Computed values

[r2SCAN+rVV10] trigonal Sr3TeS2 (01-12) surface in P-3m1, No. 164: IP = 4.2 eV
[r²SCAN] rhombohedral CuBe3AlO5 (01-12) surface in R-3m, No. 166: IP = 3.5 eV
[r2SCAN+rVV10] tetragonal KGaTe2 (110) surface in I4/mcm, No. 140: IP = 3.2 eV
[r²SCAN] orthorhombic CaTaAsO6 (310) surface in Pna2_1, No. 33: IP = 7.1 eV
[r²SCAN] monoclinic In3AsTe3 (010) surface in Cm, No. 8: IP = 5.1 eV
[r²SCAN] BaGa2Se3S in Ama2, (110) surface: IP = 6.1 eV
[r2SCAN+rVV10] tetragonal Cu2WTe4 (001) surface in I-42m, No. 121: IP = 4.8 eV
[r²SCAN] K2HfO3 in Pnma, (011) surface: IP = 3.7 eV
[r2SCAN+rVV10] rhombohedral Mg2RuCl6 (0001) surface in R-3, No. 148: IP = 5.8 eV
[r2SCAN+rVV10] tetragonal RbBaTaO4 (001) surface in P4/nmm, No. 129: IP = 3.8 eV
[r²SCAN] orthorhombic SrGe2B2O8 (100) surface in Pnma, No. 62: IP = 7.1 eV
[r²SCAN] rhombohedral Ba3Sc4O9 (01-12) surface in R-3, No. 148: IP = 4.3 eV
[r²SCAN] monoclinic Li8Ca5MgSi4N12 (20-1) surface in P2/m, No. 10: IP = 3.3 eV
[r²SCAN] rhombohedral CsRb2Bi2Nb3O12 (0001) surface in R-3m, No. 166: IP = 4.2 eV
[r2SCAN+rVV10] monoclinic CuGaTeS (010) surface in Cc, No. 9: IP = 5.2 eV
[r2SCAN+rVV10] orthorhombic TlPSeS2 (110) surface in Immm, No. 71: IP = 5.8 eV